DFT results

According to PBEsol, Ca3PbF8 (Pm-3m) (+1.6% biaxial strain in the (001) plane) has an E(ε) − E(0) of 3.627 meV atom⁻¹ and a ⟨σ_∥⟩ (tension positive) of 2.508 GPa. According to r2SCAN+D3(BJ), HfZrS3Se (Pm) (uniaxially strained by +1% along [001]) has an E(ε) − E(0) of 0.951 meV atom⁻¹ and an applied uniaxial stress (σ > 0 for tension) of 1.303 GPa. According to PBEsol, double perovskite MgLa2GeO6 (uniaxially strained by +3% along [11-20]) has an E(ε) − E(0) of 7.275 meV atom⁻¹ and an applied uniaxial stress (σ > 0 for tension) of 6.729 GPa. At the PBEsol+D3(BJ) level, indium(III) sulfide (In2S3) (Imm2) (uniaxially strained by +2% along [100]) shows an E(ε) − E(0) of 1.583 meV atom⁻¹ and an applied uniaxial stress (σ > 0 for tension) of 1.151 GPa. At the LAK level, CsBe4P3 (P4/mmm) (uniaxially strained by +1% along [100]) shows an E(ε) − E(0) of 0.824 meV atom⁻¹ and an applied uniaxial stress (σ > 0 for tension) of 1.548 GPa. According to HSE06, infinite-layer LaNiO2 (-1.6% (001) biaxial strain) (remark: doubtful) has an E(ε) − E(0) of 8.927 meV atom⁻¹ and a ⟨σ_∥⟩ (tension positive) of -6.223 GPa. According to rev-vdW-DF2, SrLi2GeS2Se2 (C2) (+2% (001) biaxial strain) has an E(ε) − E(0) of 4.528 meV atom⁻¹ and a ⟨σ_∥⟩ (tension positive) of 1.553 GPa. According to PBEsol, CsTiO6I (P312) ((0001) biaxial strain, ε_∥ = -3%, ε_⊥ = 0) has an E(ε) − E(0) of 21.92 meV atom⁻¹ and a ⟨σ_∥⟩ (tension positive) of -7.083 GPa. According to r2SCAN+D3(BJ), LiYCl4 (C2/m) (uniaxially strained by +2% along [010]) has an E(ε) − E(0) of 1.517 meV atom⁻¹ and an applied uniaxial stress (σ > 0 for tension) of 0.968 GPa. According to r2SCAN, alpha-strontium metasilicate (C2/c) ((100) biaxial strain, ε_∥ = +1.6%, ε_⊥ = 0) has an E(ε) − E(0) of 4.544 meV atom⁻¹ and a ⟨σ_∥⟩ (tension positive) of 2.931 GPa. At the SevenNet-l3i5+D3(BJ) (machine-learned potential) level, Ruddlesden-Popper Ba2ZrO4 (I4/mmm) (-1.5% (001) biaxial strain) shows an E(ε) − E(0) of 5.707 meV atom⁻¹ and a ⟨σ_∥⟩ (tension positive) of -3.660 GPa. According to LDA, LiScC (F-43m) (under uniaxial strain of +2% in the [111] direction, other dimensions fixed) has an E(ε) − E(0) of 2.567 meV atom⁻¹ and an applied uniaxial stress (σ > 0 for tension) of 3.554 GPa. According to PBEsol, Cd5ZnSSe5 (R3) (-0.5% (0001) biaxial strain) has an E(ε) − E(0) of 0.383 meV atom⁻¹ and a ⟨σ_∥⟩ (tension positive) of -0.464 GPa. According to CHGNet 0.3.0 (machine-learned potential), rhombohedral aluminium carbide (uniaxially strained by -4.5% along [1-100]) has an E(ε) − E(0) of 12.03 meV atom⁻¹ and an applied uniaxial stress (σ > 0 for tension) of -7.122 GPa. According to PET-OMat-S (machine-learned potential), WMnNiAl (F-43m) (+4.5% shear strain between [001] and [110]) has an E(ε) − E(0) of 8.462 meV atom⁻¹ and a shear stress τ of 4.688 GPa. According to PET-OMAD-S (machine-learned potential), LiNbO3-type ZnGeO3 (R3c) (-2% uniaxial strain along [11-20]) has an E(ε) − E(0) of 3.574 meV atom⁻¹ and an applied uniaxial stress (σ > 0 for tension) of -6.019 GPa.